Simulation summary

Within DFT-PBEsol, Ag1 Au1 Co1 Sn2 in P3m1 (AFM stacking of FM (10-11) layers) is found to have a net magnetic moment of 0.0 μB per atom.
Within LDA (VWN), Gd1 H1 S1 in P-6m2 is found to have a net magnetic moment of 2.3 μB per atom.
Mn5 Ni2 Pd1 Pt2 in P4/mmm was studied in DFT-PBEsol, where its net magnetic moment equals 2.1 μB per atom.
Within hybrid DFT (HSE06), O9 V4 in Pnma (ε_[010] = +1.5%, uniaxial) is found to have a net magnetic moment of 0.2 μB per atom.